A Lu_{Sn} center in tetragonal rutile SnO2 (1 out of 8) was studied in r2SCAN+D3(BJ)-ATM (remark: doubtful: the moment doesn't fit the electron count, so bands are partly filled on this k-mesh), where its net magnetic moment of the simulation cell (spin only) equals 0.656 Bohr magnetons and its maximum atom-resolved spin moment equals 0.099 Bohr magnetons.